Calculated properties

| Crystal | Symmetry | Case | Theory | Result |
|---|---|---|---|---|
| hexagonal Ga2S3 | P61 | - | DFT-r2SCAN | spontaneous polarization 62.4 μC/cm²; ferroelectric switching barrier (upper bound) 116 meV atom⁻¹; upper bound on the polar well depth 28.7 meV atom⁻¹; upper bound on the theoretical polarization switching field 51.8 MV/cm; E_nonpolar − E_polar 28.7 meV atom⁻¹ |
| Y2CoTiO6 | P21/c, no. 14 | evaluated at temperature T = 600 K | r2SCAN+U | phononic part of the thermal conductivity 2.6 W m-1 K-1; isotopically pure lattice thermal conductivity 2.6 W m-1 K-1; lattice thermal conductivity at a grain size of 100 nm 2.3 W m-1 K-1; lattice contribution to the thermal diffusivity 0.78 mm²/s; constant-volume heat capacity 3.40 MJ/(m³ K); mode-heat-capacity-weighted average anharmonic linewidth as a percentage of frequency 5.7 |